DFT results

[r2SCAN-L] Fe3Pt2PdNi6 (space group Pmm2): theoretical band gap = 0.00 eV
[DFT-HSE06] ordered Mg₀.₂Cd₀.₈S₀.₄Se₀.₆ (space group R3m, #160): theoretical band gap = 1.82 eV
[r2SCAN+SOC] CsCl-type CoSi (space group Pm-3m): theoretical band gap = 0.00 eV
[r2SCAN+SOC] PbZrN2 (space group R-3m), on the lattice of CaZrN2: theoretical band gap = 0.19 eV
[DFT-PBEsol] NiZrGeAs (space group P4/nmm), at 4 GPa: theoretical band gap = 0.00 eV
[DFT-PBEsol] Nb4CrMoB4 (space group P4/m): theoretical band gap = 0.00 eV
[DFT-r2SCAN] AgZrNO (space group P4/mmm, #123), at 5 GPa: theoretical band gap = 0.00 eV
[DFT-HSE06] Zn2GaAl (space group C2/m), +2.4% biaxial strain in the (001) plane, other dimensions held (remark: doubtful: it relaxed to a cell whose proportions differ from the given one's by over 8%): theoretical band gap = 0.00 eV
[rVV10] C₇H₁₀O₅ (space group P2₁, #4), at 1.5 GPa: theoretical band gap = 4.20 eV
[DFT-HSE06] La₃Cu₃Bi₄ (space group I4̄3d, #220): theoretical band gap = 0.54 eV
[AM05] BaCa3O4 (space group Cmmm), at 4.5 GPa: theoretical band gap = 2.69 eV
[DFT-HSE06] HgMgSe2 (space group Cmc21): theoretical band gap = 1.57 eV